At the HSE06 + one-dimensional multiphonon theory level, Hf-site Au in ordered Hf0.5Zr0.5O2 [Pc, no. 7] (M_tot = 0 μ_B at q = -1, M_tot = 1 μ_B at q = -2) (remark: from an extrapolated curve; such values missed their lab check badly, and real capture can be far faster) shows an electron capture cross section by direct multiphonon emission at 300 K for the defect in charge state -1 of 3.9e-20 cm², an electron capture cross section by direct multiphonon emission at 150 K for the defect in charge state -1 of 4.1e-21 cm², an electron capture cross section by direct multiphonon emission at 450 K for the defect in charge state -1 of 2.1e-19 cm², a direct multiphonon rate coefficient for electron capture at T = 300 K into the defect with initial charge q = -1 of 3.4e-13 cm³/s and an Eσ for electron capture near 300 K, initial charge state q = -1 of 0.10 eV.

According to PBEsol, Zn-Zr co-doped wurtzite AlN with 16.7% Zn and 16.7% Zr on the cation sites ((0001)-oriented film at -1% biaxial strain, single Al32Zn8Zr8N48 special quasirandom structure, lowest unconstrained polarization-switching path found for 48 formula units) (remark: not checked against measurements) has a ferroelectric switching barrier of 74.0 meV per formula unit.

At the r2SCAN+rVV10 level, the reaction B-C + CH3OH → B-OCH3 + H-C of one molecule with one B-C bond in amorphous SiBCN with 8% H (modelled as Si28B24N54C8H10) (at one 1.6 Å bond picked as typical, with the attacked B bonded to 2 N and 1 C, and the leaving C to 4 B at angles of 108°, 118° and 119° to the bond, at the transition state) (remark: the glass is a bond-switching model) shows a Bader charge on B at the site of attack of 2.23 e, a net Bader charge on the departing C of -2.29 e, a Bader charge on the O atom of the molecule of -1.25 e and a net Bader charge on the transferring H of 0.42 e.

At the LAK on r2SCAN geometries level, an H atom (of a hydroxyl; nearest O at 0.969 and 2.54 Å; its O has Zn at 1.99 Å (which has 5 O), Zn at 2.05 Å (4 O)) at interstitial H (charge -1; as a hydroxyl; nearest metals Zn at 2.3 Å, Zn at 2.4 Å, Zn at 2.5 Å, In at 2.5 Å and Zn at 2.8 Å) in amorphous oxide with a metal composition of In:Ga:Zn = 5:1:6 (remark: such values missed their lab check, which had only other elements; a learned potential made the glass; it may ionize in a larger cell; metals trap two of the electrons, and in HSE06 such forms are almost never as stable as charge +1) shows a nuclear quadrupole coupling constant C_Q of ²H of 0.286 MHz and an EFG asymmetry parameter η of 0.05.

At the optB88-vdW//rev-vdW-DF2 level, the reaction Co(acac)3* → Co(CH3C(O)CHC(CH2)O)(acac)2* + H* on Si-terminated CoSi2(111) precovered with 16.1 Si per nm² (1.49 nm² cell, acac: acetylacetonate) (remark: the same calculation in rev-vdW-DF2 missed its lab check on clean surfaces' barriers) shows a reaction barrier measured from the adsorbed reactant of 2.05 eV and an ETS − E(gas-phase reactant) of 0.10 eV.

At the r2SCAN+rVV10 level, Zn-Sn co-doped wurtzite GaN with 16.7% Zn and 16.7% Sn on the cation sites (unstressed, one Ga32Zn8Sn8N48 SQS, uniform polarity inversion across the flat-layer hexagonal state) shows an average relative displacement of anions and cations on polarization reversal of 1.295 Å and a mean effective charge of an anion over its switching displacement of -2.97 e.

According to r2SCAN on HSE06 geometries, Al-site Pt in α-aluminum(III) oxide (charge -1, spin 1, about C3 symmetry, nucleus: Al with 6 O at 1.89 to 1.95 Å, 2.71 Å from the atom with the most spin) (remark: the isotropic part lacks core polarization) has a ²⁷Al Fermi contact coupling A_iso of -3.45 MHz and a ²⁷Al dipolar hyperfine coupling b (A∥ = a_iso + 2b) of 0.67 MHz.

According to rev-vdW-DF2, the band of the in-plane vibration of H bonded to three Ru (mixed with the up-and-down vibration of H bonded to three Ru; the higher in wavenumber of 2 such; one mode per cell) at the reacting site after the step C5H5* → C5H4* + H* (earlier: Cp is adsorbed alone) on Ru(0001) (clean) (in-plane cell area of 1.0 nm²) (remark: such values missed their lab check in r2SCAN+rVV10; the product may have lower forms) has a vibrational frequency in the harmonic approximation of 792 cm-1.

According to HSE06 ΔSCF on r2SCAN+rVV10 geometries, an N atom (in C8H21HfN2S; bonded to 2 C and Hf; one of 2 alike) of the adsorbed product of the step O-Hf(NEt2)3* + H2S → O-Hf(NEt2)2(SH)* + HNEt2 (earlier: Hf(NEt2)4 binds at O-H and loses NEt2 as HNEt2) on α-cristobalite SiO2(101) with 4.9 single silanols per nm² (coverage 0.61 per nm²) (remark: its lab check passed, but had no case like this; the product may have lower forms) has an EB(N 1s) (adsorbate-free surface E_vac = 0, calibrated to one experimental line) of 402.64 eV.

At the r2SCAN+rVV10 level, a surface O atom (bonded to H and 2 Ti; donating an H bond to N; level with the adsorbate-free surface's top heavy atom) beside the adsorbed product of the step NH3 → NH2* + H* (NH3 dissociates at a bond to H) on bare rutile-phase TiO2 (110) substrate (adsorption density 0.87 nm⁻²) (remark: the product may have lower forms) shows an oxygen–hydrogen bond length of 0.99 Å, an oxygen–titanium bond length of 2.01 Å and a hydrogen-bond distance from the donated H to the N acceptor of 2.00 Å.

According to rev-vdW-DF2//r2SCAN+rVV10, initially bare MgO(100), after replacing 5.7 O per nm² by S (1.41 nm² cell) (remark: a rebuilt layer, which a real surface needn't reach) has a shift of the vacuum level from the unmodified surface, relative to the potential deep in the slab of 1.93 eV.

At the G0W0@r2SCAN + r2SCAN relaxation energies level, Nb-site Au in B-diniobium pentoxide (remark: spin-orbit coupling matters here, and is left out; less sure for a partly filled d or f shell; the host's gap is unsure; not converged with the cell's size; not checked against measurements) shows a charge-state transition level (+3/0) referenced to the VBM of 0.93 eV and a charge-state transition level (0/−2) referenced to the VBM of 2.00 eV.

At the PBEsol level, Ru diffusion along the Cu(111)/Ta-terminated WC-type TaN(0001) coincidence interface (4:3 surface unit cells, twist angle 30°, in-plane strain in TaN of -0.6% and -0.6%) (remark: the same calculation in r2SCAN missed its lab check; an idealized interface; may depend on the cell's width) shows a relative energy of the substitutional Ru–vacancy pair on Cu sites, referenced to the most stable Ru state there of 0.68 eV.

At the r2SCAN molecular dynamics level, the recoil ejection of F from the surface of aminated monoclinic HfO2(001), with 3.8 bridging NH2 and 3.8 bridging OH per nm², then modified (added HF: 0.9 per nm²) (individual trajectory of fluorine recoiling perpendicularly outward from 1.60 Å below the slab's highest atom, initial kinetic energy 10.18 eV, 2 F–Hf bonds to the surface, 0 K, 1.06 nm² cell) (remark: the fragment may still share charge with the slab where its flight was stopped) shows a height gained by the fluorine atom after 5.38 fs of 0.54 Å, a height gained by the fluorine atom after 11.12 fs of 1.07 Å, a height gained by the fluorine atom after 16.24 fs of 1.52 Å, a height gained by the fluorine atom after 22.74 fs of 2.06 Å, a height gained by the fluorine atom after 28.41 fs of 2.51 Å and a height gained by the fluorine atom after 35.51 fs of 3.04 Å.

According to PBEsol, ZrO2 in the centrosymmetric, antipolar orthorhombic Pbca structure (coherent with the (011) plane of the polar phase at -1% biaxial strain, in its own most stable orientation) (remark: not checked against measurements) has a smallest of the three pseudocubic lattice parameters of 5.026 Å, an intermediate-length cell edge in the pseudocubic setting of 5.068 Å and a longest pseudocubic lattice parameter of 5.204 Å.

At the rev-vdW-DF2 level, the reaction ScBr* → Sc* + Br* on Sc/Si-terminated ScSi(010) (axes c < a < b) (remark: this method puts whole depositions too far uphill) shows a ΔE of reaction with adsorbates at infinite separation of 0.48 eV.

According to harmonic transition-state theory on r2SCAN+rVV10//rev-vdW-DF2, cleavage of SiHCl3* into SiHCl2* and Cl* on CsCl-structured RuSi(110) with Ru/Si termination and 14.4 preadsorbed Si per nm² (in-plane cell area 0.97 nm²) (remark: the same calculation in rev-vdW-DF2 missed its lab check on clean surfaces' barriers; the surface itself rearranges) has a log10 of the forward rate constant in s⁻¹ at 200 °C of 2.3, a log10 of the forward rate constant in s⁻¹ at 300 °C of 4.0, a log10 of the forward rate constant in s⁻¹ at 400 °C of 5.3, a log10 of the reverse reaction rate per site in s⁻¹ at unit coverages and 300 °C of 0.6 and a base-10 logarithm of the reactive sticking coefficient at 300 °C of -8.5.

At the r2SCAN with semicore states level, an O atom (bonded to 4 Zn at 1.96 to 2.03 Å) in amorphous oxide with a metal composition of In:Ga:Zn = 2:1:3 (pristine, quenched model 4) (remark: such values missed their lab check; a learned potential made the glass) shows a nuclear quadrupole coupling constant C_Q of ¹⁷O of 3.50 MHz.

According to rev-vdW-DF2, an ordered monolayer of the carboxylic acid C5H10O2 (R-COOH → RCOO* + ½ H2, R = butyl) on unmodified titanium (0001) (coverage 4.49 molecules nm⁻², 1 per surface cell) (remark: this kind of calculation missed its lab check; r2SCAN+rVV10's magnetism here may be an artefact; a carboxylate has bent over, and binds through its carbon too; without spin, though the layer may be magnetic) has a monolayer thickness d between the uppermost atoms of the uncoated substrate and of the molecules, neglecting H of 5.8 Å.

According to LAK with a full core hole on r2SCAN geometries, an O atom (neighbours In at 2.10 Å (which has 6 O), In at 2.19 Å (5 O), In at 2.21 Å (5 O), In at 2.27 Å (6 O)) in amorphous InZnO_x (In/Zn = 5/1) (sample 7, generated by quenching, no defect introduced, smeared by 1 eV, energy axis anchored to the peak position measured for ZnO) (remark: such values missed their lab check; a learned potential made the glass) has an O K-edge XANES onset energy at σ = 0.25 Mb of 531.35 eV, a centre of gravity of the oxygen K-edge X-ray absorption spectrum over 528–548 eV of 538.63 eV, a location of the 1st of 4 maxima in the O K-edge absorption cross-section of 532.7 eV, an O K-edge absorption peak energy (2nd of 4 peaks) of 537.4 eV, an energy of the 3rd of 4 absorption maxima at the oxygen K edge of 540.1 eV and a location of the 4th of 4 maxima in the O K-edge absorption cross-section of 543.5 eV.

At the optB88-vdW//rev-vdW-DF2 level, dissociation of adsorbed AlF3 into AlF2* and F* on Al-terminated ZrAl3(110) (D0₂₃ structure) (remark: this method puts whole depositions too far uphill) shows a ΔE of reaction with adsorbates at infinite separation of 0.33 eV.

At the transition-state theory with Eckart tunneling on PW6B95-D3(BJ)//ωB97X-D3(BJ) level, the gas-phase oxidative addition RhH(CO)3 + N2H4 → RhH(NH2)2(CO)3 (remark: the same calculation in ωB97M-V missed its lab check on rates; spin-contaminated; may be far slower at low pressure) shows a log10 k at 100 °C (high-pressure limit, k in cm³ molecule⁻¹ s⁻¹) of -43.1, a log10 k at 200 °C (high-pressure limit, k in cm³ molecule⁻¹ s⁻¹) of -36.7, a log10 k at 300 °C (high-pressure limit, k in cm³ molecule⁻¹ s⁻¹) of -32.5 and a log10 k at 400 °C (high-pressure limit, k in cm³ molecule⁻¹ s⁻¹) of -29.5.

At the PBEsol ΔSCF on r2SCAN+rVV10 geometries level, a surface Pt atom (bonded to 9 Pt, and to O of the adsorbate; level with the adsorbate-free surface's top heavy atom; one of 2 alike) beside intact adsorbed OH on Pt(111) (clean surface) (adsorption density 0.94 nm⁻²) shows a Pt 4f7/2 BE (vs. EF, one-point calibration to experiment) of 71.09 eV and a XPS chemical shift of Pt 4f7/2 from the substrate component of 0.03 eV.

At the r2SCAN level, the Ti-C pair (Ti on Al's site and interstitial C) in ruthenium monoaluminide [Pm-3m, no. 221] (CsCl structure type, 108-site supercell model, r = 4.52 Å, 1 common host neighbor, C next to 2 Al and 4 Ru) shows an excess relaxation volume of the pair over the two separated defects combined of 0.1 Å³, a largest displacement among the host lattice atoms of 0.44 Å, a net Bader charge of titanium of 1.46 e, a shortest titanium-ruthenium distance of 2.58 Å, an offset Δr(Ti) from the lattice site of 0.02 Å and a net Bader charge of carbon of -1.53 e.